Calculated properties

* ordered Ni3Si0.5Ge0.5 (space group R-3m): MACE-MPA-0 (machine-learned potential) volume 11.1 Å³/atom
* CTe2 (space group Pbcn), -1.2% biaxial strain in the (001) plane: rVV10 volume 33.2 Å³/atom
* Co4NiCu5 (space group Cm), (100) biaxial strain, ε = -1.2%: PET-OMat-S (machine-learned potential) volume 11.2 Å³/atom
* BaSrPt2Ge6 (space group Amm2): HSE volume 21.0 Å³/atom
* TiPdPb (space group F-43m): GGA-PBEsol volume 20.1 Å³/atom
* Ru3Pt (space group Imm2): r2SCAN+rVV10 volume 13.8 Å³/atom
* MgBeSnPbAs4 (space group C2): PET-MAD-S 1.6+D3(BJ) (machine-learned potential) volume 25.1 Å³/atom
* TaMnPt2 (space group I4/mmm): PET-OMat-S (machine-learned potential) volume 15.3 Å³/atom